Simulation summary

According to DD-RSH-CAM, Ir on In's site in zinc-blende InAs (F-43m) has an Ir–As nearest-neighbour bond length for charge +2 of 2.37 Å, a Δr(Ir) from the lattice site, q = +2 of 0.06 Å, an Ir–As nearest-neighbour bond length for charge +1 of 2.39 Å, a Δr(Ir) from the lattice site, q = +1 of 0.02 Å, an Ir–As nearest-neighbour bond length for charge 0 of 2.38 Å and a Δr(Ir) from the lattice site, q = 0 of 0.19 Å.